Simulation summary

orthorhombic CaSc2S4 (Cmcm) by r²SCAN -> electron effective mass 0.65 m_0
triclinic Sr2P2TeO9 (P-1) by r²SCAN -> electron effective mass 1.80 m_0
rhombohedral CoO (R-3m) by r²SCAN+U -> electron effective mass 1.70 m_0
monoclinic KSrBeCl5 (C2/c) by r²SCAN+rVV10 -> electron effective mass 0.48 m_0
monoclinic LaSbS2Br2 (P21/c) by r²SCAN+rVV10 -> electron effective mass 3.00 m_0
orthorhombic Sr2MgWN4 (Pmmn) by r²SCAN -> electron effective mass 1.10 m_0
trigonal Rb3SrMg2Cl9 (P-3m1) by r²SCAN+rVV10 -> electron effective mass 0.40 m_0
orthorhombic Rb2AgBr2Cl2 (Pmm2) by r²SCAN+rVV10 -> electron effective mass 5.50 m_0